Calculated properties

corundum-type Ga₂O₃, Si_Ga defect, q = +1, defect density 1×10²⁰ cm⁻³, RTA at 300 K, without phonon-carrier scattering by HSE06 (partly with r²SCAN force constants) + T-matrix and Boltzmann transport (remark: the same calculation in r2SCAN missed its lab check on dopants that give free carriers; the defect's scattering is probably a little low) → phonon frequency (below which 50% of the heat is carried) 2.5 THz, phonon mean free path (below which 50% of the heat is carried) 59 nm
reaction WCl₅(g) + 13/2 SiHCl₃(g) → WSi₂(s) + 9/2 SiCl₄(g) + 13/2 HCl(g), per WCl₅ consumed by rev-vdW-DF2 (remark: this method missed its lab check, putting depositions too far uphill) → electronic reaction energy 0.87 eV, reaction free energy with each gas at 1 bar (200 °C) -0.85 eV, reaction free energy with each gas at 1 bar (300 °C) -1.18 eV, reaction free energy with each gas at 1 bar (400 °C) -1.52 eV
Ru(0001)-(2×2) with 0.25 ML of O in hcp sites, surface Ru atom (bonded to O and 9 Ru, and to O of the adsorbate; 1.1 Å below the adsorbate-free surface's top heavy atom; one of 2 alike) beside intact adsorbed O2, surface concentration Γ = 0.99 nm⁻² by r²SCAN+rVV10 (remark: at best metastable, as a reacted form is lower) → bond length Ru-O 2.03 Å, shortest bond length Ru-Ru 2.55 Å, longest bond length Ru-Ru 2.87 Å, bond length Ru-O (to the adsorbate) 2.09 Å
hydrogen interstitial (H_i) in amorphous In-Zn oxide with In:Zn = 1:5, local coordination 3 Zn, mean of 5 sites by HSE06 (remark: a learned potential made the glass; probably too shallow; leaves out levels buried in the valence band) → filled Kohn-Sham level of H relative to the conduction band minimum (charge -1) -1.62 eV
interstitial C at the coincidence interface of C54 TiSi2(001) with bcc Ta(110), one solute per 1.18 nm² of interface, 6:15 commensurate surface cells, twist angle 10.7°, in-plane strains of 1.6% and 0.2% in Ta, axes chosen so that a < b < c by PBEsol (remark: the same calculation in r2SCAN missed its lab check; an idealized interface, with no sites tried inside the Ta; the conductor would break within itself first) → Rice-Wang change in the work of separation per solute atom (negative if embrittling) (solute on the Ta fracture surface) -0.16 eV
Rh(PH₃)⁻(g) → Rh⁻(g) + PH₃(g) by ωB97M-V//ωB97X-D3(BJ) (remark: not checked against measurements; a ground state's spin is unsure; an atom's spin-orbit lowering may be too small; more diffuse functions might bind the anion more) → dissociation energy at 0 K 1.04 eV
amorphous In-Zn oxide (In:Zn = 1:2), O atom (bonded to 2 In and 2 Zn; 3.04 Å from the defect) at interstitial H (charge -1; as H on metal; nearest metals Zn at 1.7 Å, Zn at 1.8 Å, In at 2.1 Å, Zn at 3.1 Å and Zn at 3.7 Å) by LAK on r²SCAN geometries (remark: such values missed their lab check; a learned potential made the glass; usually not the lowest form at this charge) → quadrupole coupling C_Q of ¹⁷O 3.22 MHz
wurtzite AlN in P63mc, Be on Al's site next to a vacancy of Al, net spin 1 μB at charge +1 and 0 μB at charge 0, in a metastable form at charge +1 by HSE06 (remark: the same atoms are lower as another defect; may be a broken-symmetry spin state; the spin is unsure; such values missed their lab check) → effective phonon energy (charge +1, along the +1/0 configuration coordinate) 46 meV, relaxation energy (charge 0, from the geometry of charge +1) 1.01 eV, Huang Rhys factor (charge 0, from the geometry of charge +1) 15, effective phonon energy (charge 0, along the +1/0 configuration coordinate) 63 meV, emission width at 0 K (electron capture at charge +1) 0.47 eV
O_i in a-In-Ga-Zn-O (In:Ga:Zn = 4:2:3), at a site where it rests at charge 0 as a peroxide ion, with O bonded to Ga at 1.96 Å, In at 2.19 Å, and O bonded to In at 2.09 Å, Zn at 2.19 Å, In at 2.64 Å by HSE06 (relaxed in HSE06) (remark: a learned potential made the glass; not checked against measurements, and a related check on crystals missed; the RPA puts such levels lower in energy; one site in one model; includes a lasting rearrangement of the glass) → transition level below conduction band (0/-2) 1.07 eV
P21/c ZrO₂ with 6.25% of the cations replaced by Sm, charge-balanced by O vacancies at 1.56% site concentration, fully relaxed, single Zr₃₀Sm₂O₆₃ SQS by r²SCAN+rVV10 → mean Bader charge of Sm 2.20 e, mean Bader charge of Zr 2.68 e, mean Bader charge of O -1.34 e
the gas-phase dissociative electron attachment e⁻ + SiF(OSiH3) → Si(OSiH3) + F⁻ by ωB97M-V//ωB97X-D3(BJ) (remark: not checked against measurements) → thermochemical threshold energy at 0 K 3.28 eV
SiCl4 adsorbed on fluorinated monoclinic ZrO2(001), with 7.5 bridging F per nm², coverage 0.93 per nm², reacted: split into SiCl3 (on O and Zr) and Cl (on Zr), 1 Si-Cl bond opened by ωB97M-V//r²SCAN+rVV10 (remark: not checked against measurements; other products may be lower) → reactive adsorption energy from the gas (negative if exothermic) -1.72 eV
the aqueous cleavage of the Si-Si bond of Si(GeH3)(SiH3)(OH)-SiH3 (a cluster model of SiGe) by HF, 3 further explicit waters, etchant at 1 mol/L, associative path by r²SCAN-D4/SMD//B3LYP-D4 (remark: this method missed its lab check) → Gibbs energy barrier at 25 °C (largest rise from the reactants or any minimum reached first) 92.0 kJ/mol, log10 of the Eyring rate per bond in s⁻¹ (25 °C, 1 mol/L of etchant) -3.3
amorphous InGaZnO4 of low density (5.24 g/cm³), H atom (neighbours Ga at 1.62 Å (which has 3 O), In at 2.31 Å (5 O); nearest O at 2.78 and 2.79 Å) at an O vacancy holding one H (charge -1; as H on metal; the missing O was bonded to 2 In and 1 Ga; nearest metals Ga at 1.8 Å, In at 2.2 Å, In at 2.5 Å, Ga at 3.2 Å and In at 3.5 Å) by r²SCAN (remark: such values missed their lab check, which had only other elements; a learned potential made the glass; metals trap two of the electrons, and in HSE06 such forms are almost never as stable as charge +1; includes a lasting rearrangement of the glass) → quadrupole coupling C_Q of ²H 0.065 MHz, field-gradient asymmetry η 0.05
clean monoclinic HfO₂(001), ordered monolayer of the alcohol C12H26O (R-OH → RO* + H*, R = dodecyl, H* on a surface anion), 3.79 molecules/nm², 1 per cell by rev-vdW-DF2 (remark: not checked against measurements) → reaction energy per molecule (from the uncoated surface and the gas, negative if favourable) -3.02 eV, reaction energy per area (from the uncoated surface and the gas, negative if favourable) -11.4 eV/nm²
bare Cu(111), inhibitor layer of tris(dimethylamino)(methyl)silane (bound by SiMe(NMe2)3 → SiC7H20N3* + ½ H2), 1.48 nm² cell by RPBE//r²SCAN+rVV10 (remark: r2SCAN+rVV10 missed its lab check on layers' densities and losses; this layer may not form) → reaction energy per added molecule (from 0 to 0.7 per nm²) 2.32 eV, reaction energy per added molecule (from 0.7 to 1.3 per nm²) 0.84 eV
RuSi in No. 221, off-center O_Ru by PBEsol + defect scattering theory (remark: not checked against measurements; may not be converged with the cell's size) → residual resistivity in the dilute limit 11.0 μΩ cm per at.%
Nb(110) with a terrace Cl density of 0.8 per nm², etch step *NbOCl + *Cl → NbOCl2(g) (the Nb is an adatom, and takes Cl from the terrace), 1.23 nm² surface cell by RPBE//r²SCAN+rVV10 (remark: not checked against measurements; the open-shell product is less sure) → reaction energy (to the separated products) 3.63 eV, desorption energy of the gaseous product 3.30 eV
indium zinc oxide (amorphous, 2 In per 1 Zn), O atom (bonded to 2 In and 2 Zn at 2.03 to 2.10 Å), non-defective cell, melt-quench realization 1 by r²SCAN with semicore states (remark: such values missed their lab check; a learned potential made the glass) → quadrupole coupling C_Q of ¹⁷O 2.70 MHz
Hf₀.₅Zr₀.₅O₂ (polar orthorhombic, No. 29) doped with Ta on 6.25% of cation sites and N on 3.12% of anion sites, zero pressure, single Hf₁₅Zr₁₅Ta₂O₆₂N₂ SQS realization, uniform (no nucleation or domain walls) switching through the tetragonal phase by PBEsol (remark: the same calculation in r2SCAN+rVV10 missed its lab check; real films switch at far lower fields) → intrinsic coercive field from the path's steepest slope (forward) 14.0 MV/cm, intrinsic coercive field from the path's steepest slope (backward) 14.4 MV/cm
amorphous Al2O3 with 7.2 OH per nm², reaction [C6H5N]H* + AlMe3 → [C6H5N]AlMe2* + CH4 (AlMe3 = trimethylaluminium) at a full inhibitor layer of aniline (bound by aniline + OH* → C6H6N* + H2O; 4.5 per nm²), less one molecule per cell,, 1.11 nm² cell, gas at 10 Pa by transition-state theory on ωB97M-V//r²SCAN+rVV10 (remark: not checked against measurements; one patch of a glass that a learned potential made; the slab has a lower form; with estimated vibrations) → Arrhenius activation energy of the reaction from the adsorbed state (250 °C) 1.04 eV, log10 of the rate constant of the reaction from the adsorbed state in s⁻¹ (250 °C) -0.9, log10 of the reverse rate constant in s⁻¹ (250 °C) -1.4, log10 of the reaction probability per collision (250 °C) -7.2
SiH₂Cl adsorbed on the silicon-terminated (112) face of tetragonal MoSi₂ already covered with 14.5 fluorine atoms per square nanometer, surface cell area 1.24 nm² by rev-vdW-DF2 (remark: the surface itself rearranges; the layer rearranges into a higher form than its reference, and a lower one may exist; the layer has a lower arrangement that the search missed; may include a further rebuilding of the surface) → shortest bond from adsorbate Si to surface Si 2.40 Å, Si-H bond length within the adsorbate 1.48 Å, Si-Cl bond length within the adsorbate 2.08 Å
NH₂/NH-terminated β-Si₃N₄(0001) (6.0 and 6.0 nm⁻², respectively), reaction N-SiH2I* + NH2 → N-SiHI* + NH3 (hydrogen abstraction by a radical; following N-H* + SiH2I2 → N-SiH2I* + HI; the grafted Si is bonded to one NH of the surface), 1.50 nm² supercell by r²SCAN+rVV10 (remark: not checked against measurements; no other adsorption site was searched) → adsorption energy before reaction (negative if bound) -0.24 eV
breaking of the Si-O bond in a cluster model of SiO₂, Si(OH)F₂-OSiH₃, on reaction with H₂PO₄⁻ in the aqueous phase, microsolvated by 3 extra waters, 1 mol/L etchant, associative route by LC-ωPBE-D3(BJ)/SMD//B3LYP-D4 (remark: this method missed its lab check) → Gibbs energy of the reactant complex relative to the separated reactants (25 °C) 0.6 kJ/mol, Gibbs energy of the first transition state relative to the separated reactants (Si-O forms, 25 °C) 7.3 kJ/mol, Gibbs energy of the intermediate relative to the separated reactants (adduct, 25 °C) -2.1 kJ/mol, Gibbs energy of the second transition state relative to the separated reactants (Si-O breaks and H transfer, 25 °C) 30.7 kJ/mol, Gibbs energy of the product complex relative to the separated reactants (25 °C) 11.5 kJ/mol
NiAl in No. 221, uniaxial tension along [111] superimposed on a constant hydrostatic pressure of 8 GPa, other stress components relaxed, stress and strain relative to the hydrostatic state by RPBE (remark: not checked against measurements; in r2SCAN an instability sets in before the peak) → ideal tensile strength (first peak of the true stress) 25.2 GPa, engineering tensile strain at the peak stress 25 %
amorphous SiO₂ with 4.1 OH/nm², reaction [C2H3O2]* + Hf(MeCp)2Me2 → Me* + [C2H3O2]Hf(MeCp)2Me (Hf(MeCp)2Me2 = dimethylbis(methylcyclopentadienyl)hafnium) at a full inhibitor layer of acetic acid (bound by AcOH + OH* → C2H3O2* + H2O; 3.4 per nm²), less one molecule per cell,, 1.45 nm² slab cell, gas phase at 10 Pa by transition-state theory on HSE06-D3(BJ)//r²SCAN+rVV10 (remark: not checked against measurements; from a constrained structure, not a true saddle; one patch of a glass that a learned potential made; the slab has a lower form; with estimated vibrations) → log10 of the rate constant of the reaction from the adsorbed state in s⁻¹ (250 °C) -1.6
Si₂₇C₁₈O₄₅H₅₄ model of organosilicate glass (SiCOH) with a methyl-to-silicon ratio of 2:3, reaction Si-O + HBr → Si-Br + H-O of one molecule with one Si-O bond, at a typical Si–O–Si linkage of 145°, breaking bond 1.61 Å, target Si bonded to 4 O, leaving O to 2 Si by PBE0-D3(BJ) on r²SCAN+rVV10 geometries (remark: not checked against measurements; the glass is a bond-switching model) → energy of the molecule beside the bond before it reacts (relative to the free gas and the empty glass) -0.45 eV
gas-phase dissociative electron attachment e⁻ + GaMeCl → GaCl⁻ + CH3 by r²SCAN-D4//ωB97X-D3(BJ) (remark: not checked against measurements) → thermochemical threshold energy at 0 K 0.54 eV
gas-phase insertion pathway from RhCl(CO)₂ + SiCl₂ to Rh(SiCl₃)(CO)₂ by PW6B95-D3(BJ)//ωB97X-D3(BJ) (remark: the same calculation in ωB97M-V missed its lab check on transition metals' reaction enthalpies) → reaction enthalpy at 298 K -222.1 kJ/mol
F₂ adsorbed on H-terminated Si(100)-(2×1) with one H per dimer atom, coverage 0.85 per nm², reacted: split into 2 × F (on Si), 1 F-F bond opened by r²SCAN+rVV10 → shortest bond from adsorbate F to surface Si 1.60 Å
hafnon (HfSiO₄), Hᵢ defect, charge +1, C1 symmetry, local vibrational mode: the highest of 4, mainly a stretch of O-H by HSE06 at r²SCAN's lattice (remark: rough, as the stretch pulls hard on its neighbours) → harmonic wavenumber 3273 cm-1
gaseous ZrCl3(OH2), name: aquatrichlorozirconium by ωB97M-V//ωB97X-D3(BJ) (remark: not checked against measurements) → adiabatic ionization energy 6.46 eV